Computed values

crystal, symmetry, system, theory, "shortest Au–F separation, defect charge +1 [angstrom]"
CaF2, Fm-3m, interstitial Au, HSE06, 2.41